{"compound": "monoclinic Ni2CuB", "space_group": "C2/m", "method": "r2SCAN meta-GGA", "phonon-limited resistivity at 300 K along the most conductive direction (r2SCAN, with any spin-orbit correction) [μΩ·cm]": 7.39}
{"compound": "Y3Co2B2N3", "space_group": "I4/mmm", "method": "r2SCAN meta-GGA", "phonon-limited resistivity at 300 K along the most conductive direction (r2SCAN, with any spin-orbit correction) [μΩ·cm]": 19.57}
{"compound": "monoclinic TiV2C3", "space_group": "C2/m", "method": "r2SCAN meta-GGA", "phonon-limited resistivity at 300 K along the most conductive direction (r2SCAN, with any spin-orbit correction) [μΩ·cm]": 32.83}
{"compound": "orthorhombic Zr3AlN", "space_group": "Cmcm", "method": "r2SCAN meta-GGA", "phonon-limited resistivity at 300 K along the most conductive direction (r2SCAN, with any spin-orbit correction) [μΩ·cm]": 15.87}
{"compound": "orthorhombic Zr4InGe7", "space_group": "Pmm2", "system": "spin-orbit: if heavy", "method": "r2SCAN meta-GGA", "phonon-limited resistivity at 300 K along the most conductive direction (r2SCAN, with any spin-orbit correction) [μΩ·cm]": 21.53, "maximum-to-minimum directional resistivity ratio from r2SCAN with any spin-orbit coupling correction": 3.64, "r2SCAN Ziman electron-phonon resistivity at 77 K, SOC-corrected where applicable [μΩ·cm]": 4.39, "phonon-limited temperature coefficient of resistivity α (300 K) [% per K]": 0.368, "r2SCAN Drude scattering time τ of electrons at 300 K, including any SOC correction [fs]": 17.4, "ω_p (r2SCAN + SOC correction, if any) [eV]": 2.98}
{"compound": "CsCl-type ZrZn", "method": "r2SCAN meta-GGA", "phonon-limited resistivity at 300 K along the most conductive direction (r2SCAN, with any spin-orbit correction) [μΩ·cm]": 28.20}
{"compound": "hexagonal Ca2PdGe3", "space_group": "P6/mmm", "method": "r2SCAN meta-GGA", "phonon-limited resistivity at 300 K along the most conductive direction (r2SCAN, with any spin-orbit correction) [μΩ·cm]": 25.20}
{"compound": "ScRh3B", "space_group": "Pm-3m", "method": "r2SCAN meta-GGA", "phonon-limited resistivity at 300 K along the most conductive direction (r2SCAN, with any spin-orbit correction) [μΩ·cm]": 27.97}
{"compound": "orthorhombic La2Pd4Cu3", "space_group": "Cmce", "method": "r2SCAN meta-GGA", "phonon-limited resistivity at 300 K along the most conductive direction (r2SCAN, with any spin-orbit correction) [μΩ·cm]": 38.57}
{"compound": "D88 pentatitanium trisilicide", "method": "r2SCAN meta-GGA", "phonon-limited resistivity at 300 K along the most conductive direction (r2SCAN, with any spin-orbit correction) [μΩ·cm]": 30.14}
{"compound": "ScNi2In", "space_group": "Fm-3m", "method": "r2SCAN meta-GGA", "phonon-limited resistivity at 300 K along the most conductive direction (r2SCAN, with any spin-orbit correction) [μΩ·cm]": 14.39}
{"compound": "hexagonal InZr4N3", "space_group": "P6_3/mmc", "method": "r2SCAN meta-GGA", "phonon-limited resistivity at 300 K along the most conductive direction (r2SCAN, with any spin-orbit correction) [μΩ·cm]": 60.95}
{"compound": "hexagonal Sc2Cu3Si", "space_group": "P6_3/mmc", "method": "r2SCAN meta-GGA", "phonon-limited resistivity at 300 K along the most conductive direction (r2SCAN, with any spin-orbit correction) [μΩ·cm]": 30.83}
{"compound": "tetragonal Pd8In2As", "space_group": "P4/mmm", "method": "r2SCAN meta-GGA", "phonon-limited resistivity at 300 K along the most conductive direction (r2SCAN, with any spin-orbit correction) [μΩ·cm]": 10.51}
{"compound": "Sc3SiSe2", "space_group": "C2/m", "system": "spin-orbit: if heavy", "method": "r2SCAN meta-GGA", "phonon-limited resistivity at 300 K along the most conductive direction (r2SCAN, with any spin-orbit correction) [μΩ·cm]": 18.78, "maximum-to-minimum directional resistivity ratio from r2SCAN with any spin-orbit coupling correction": 1.12, "r2SCAN Ziman electron-phonon resistivity at 77 K, SOC-corrected where applicable [μΩ·cm]": 2.24, "r2SCAN phonon-limited temperature coefficient of resistivity α at 300 K with any correction for spin-orbit coupling [% per K]": 0.385, "r2SCAN Drude scattering time τ of electrons at 300 K, including any SOC correction [fs]": 16.9, "ω_p (r2SCAN + SOC correction, if any) [eV]": 3.86}
{"compound": "hexagonal CoAl6Si2", "space_group": "P-62m", "method": "r2SCAN meta-GGA", "phonon-limited resistivity at 300 K along the most conductive direction (r2SCAN, with any spin-orbit correction) [μΩ·cm]": 6.79}